DFT results

## Sn-doped orthorhombic Pbcn Hf0.5Zr0.5O2 with 6.25% of cation sites doped, epitaxially strained to the (001) plane of the polar phase at -2% biaxial strain, in its own lowest-energy orientation, single Hf15Zr15Sn2O64 SQS
r2SCAN+rVV10 results
remark: not checked against measurements
total energy difference with respect to the Pca2_1 ferroelectric film: 25.9 meV per formula unit

## HfO2:Al,Nb (6.25 and 6.25 cat%, respectively) in the monoclinic P21/c phase, epitaxially strained to the (001) plane of the polar phase at 0% biaxial strain, in its own lowest-energy orientation, single Hf28Al2Nb2O64 SQS
DFT (LDA) results
remark: not checked against measurements
total energy difference with respect to the Pca2_1 ferroelectric film: -38.1 meV per formula unit